Task: estimate the DFT (PBEsol) result for VTl2F4 (space group I4/mmm, tetragonal).
Answer: N(E) within ~0.2 eV of EF 0.505 states/eV per atom, spin polarisation in the vicinity of the Fermi level 73.33 % and max. atomic spin moment ms 2.073 μ_B

Task: estimate the HSEsol result for Nb4B2SnGe (space group P-6m2).
Answer: N(E) within ~0.2 eV of EF 0.446 states/eV per atom

Q: What does DFT (PBEsol) give for Ti4WZn3 (space group P4/mmm, tetragonal)?
A: The N(E) within ~0.2 eV of EF is 0.708 states/eV per atom, the arithmetic mean of the Voigt and Reuss shear moduli is 61.11 GPa, the E_Hill is 159.8 GPa, the C11 is 192.8 GPa, the C12 is 127.3 GPa and the C13 is 110.3 GPa.

Q: What does DFT (PBEsol) give for Ba2Ag3P (space group Pmm2, orthorhombic)?
A: The N(E) within ~0.2 eV of EF is 0.413 states/eV per atom, the arithmetic mean of the Voigt and Reuss shear moduli is 20.78 GPa, the E_Hill is 54.41 GPa, the Drude plasma energy ħω_p averaged over directions is 3.247 eV, the directionally averaged resistivity–mean free path product is 24.79 10⁻¹⁶ Ω m² and the Poisson's ratio from the Hill-averaged bulk and shear moduli is 0.309.